First-principles data

When lithium nickel tantalum oxide (Li10Ni9Ta4O24) (P1) is calculated with hybrid DFT (HSE06), the theoretical minimum direct band gap is 5.17 eV.
We ran r2SCAN+U on magnesium manganese oxide (MgMnO3) (R-3) and found that its modulus of rigidity (G) is 103 GPa and its Young's modulus is 260 GPa.
When ErY2CuO6 (C2/m) is calculated with hybrid DFT (HSE06) (remark: 4f levels left out), the theoretical minimum direct band gap is 2.28 eV.
We ran DFT (r2SCAN) on the (112) surface plane of tetragonal SnCu3S4 (remark: on the S side of (112), nearest to S) and found that its dissociative adsorption barrier of gas-phase H2O (r2SCAN) is 0.99 eV, its E_a(H2O* dissociation, r2SCAN) is 1.22 eV, its E_TS for H2O dissociation in r2SCAN is 0.99 eV and its DFT-r2SCAN energy of side-by-side H2O dissociation products is 0.27 eV.
When the (13-1) surface plane of Ti2GeSi3 (C2) is calculated with DFT (r2SCAN) (remark: on the TiGeSi side of (13−1), next to Si and Ti), the dissociative adsorption barrier of gas-phase N2 (r2SCAN) is 0.02 eV, the E_a(N2* dissociation, r2SCAN) is 0.72 eV, the E_TS for N2 dissociation in r2SCAN is 0.02 eV and the DFT-r2SCAN energy of side-by-side N2 dissociation products is -1.33 eV.
We ran DFT (r2SCAN) on rubidium hafnium nitride (RbHf5N6) (P-3m1) and found that its magnetization M is 0.00 μ_B/atom.
When zirconium aluminum carbide (ZrAl4C4) (P-3m1) is calculated with DFT (r2SCAN), the cell volume per atom is 11.8 Å³/atom.
We ran DFT (PBEsol) on Rh6GeAs3 (P-6m2) and found that its modulus of rigidity (G) is 63 GPa and its Young's modulus is 169 GPa.
We ran DFT (r2SCAN) on intermetallic ScPt9In4 (P63/mmc) and found that its compression modulus is 166 GPa.
When indium arsenide (InAs) (P42/mnm) is calculated with r2SCAN+rVV10, the E_f is -0.28 eV atom⁻¹. As measured, InAs (F-43m) has a formation enthalpy of -58.6 kJ/mol (298 K).
We ran DFT (r2SCAN) on scandium tin sulfide (Sc2SnS4) (Cmcm) and found that its compression modulus is 63 GPa.
We ran DFT (r2SCAN) on N_i in magnesium silicide (Mg3Si2) (P4/mbm) and found that its binding energy for single-N insertion is 0.99 eV, its relaxation volume of one N interstitial is 5.0 Å^3 and its Δμ_tot of the cell upon incorporation of a single N atom is 0.00 μB.
We ran DFT (r2SCAN) on the (102) surface plane of intermetallic Hf2OsTl (P4/mmm) and found that its γ_surf is 1.44 J m⁻².
We ran r2SCAN+rVV10 on rhodium telluride (RhTe) (P21/c) (non-spin-polarized) and found that its density is 9.51 g/cm³, its E_coh per atom is 4.57 eV atom⁻¹ and its total density of states (TDOS) at E_F is 0.451 per eV per atom.
When Ca2La3Si3 (P63/mcm) is calculated with DFT (PBEsol) (remark: the magnetic order is undecided), the magnetization M is 0.07 μ_B/atom.
When Ta2MnAg3Cs6Te12 (Fddd) is calculated with r2SCAN+rVV10, the maximum local magnetic moment is 3.18 μB, the spontaneous magnetization is 0.00 T and the energy change from FM to the most stable non-FM ordering is -11 meV per magnetic atom.
When potassium tantalum telluride (K3TaTe4) (I-43m) is calculated with r2SCAN+rVV10, the density is 4.44 g/cm³, the signed distance to the hull of all other phases (positive above) is 19 meV per atom and the E_coh per atom is 3.56 eV atom⁻¹.
We ran DFT (r2SCAN) on TaTi7Ba4As8O4 (Pmmm) (remark: the magnetic order is undecided) and found that its maximum local magnetic moment is 0.59 μB, its spontaneous magnetization is 0.01 T and its absolute spin polarisation at the Fermi level is 19 %.
We ran r2SCAN+U ΔSCF on LuLaB2O6 (P21/c) and found that its Stokes shift ΔS for Ce³⁺ ions is 0.35 eV.
When MgCd3Te4 (I-42m) is calculated with r2SCAN+rVV10, the density is 5.28 g/cm³, the signed distance to the hull of all other phases (positive above) is 2 meV per atom and the E_coh per atom is 2.62 eV atom⁻¹.
We ran DFT (r2SCAN) on the (102) surface of Sc2AgZn (P4/mmm) and found that its γ_surf is 1.36 J m⁻².
We ran DFT (r2SCAN) on La8LuSc7SbAsSe12S8Br2 (P1) and found that its compression modulus is 67 GPa.
We ran DFT (r2SCAN) on the (311) surface plane of intermetallic ZrSn2 (Fddd) and found that its γ_surf is 1.09 J m⁻².
When wurtzstannite MnCu2GeSe4 is calculated with DFT (r2SCAN), the maximum local magnetic moment is 4.25 μB, the spontaneous magnetization is 0.00 T and the energy change from FM to the most stable non-FM ordering is -8 meV per magnetic atom.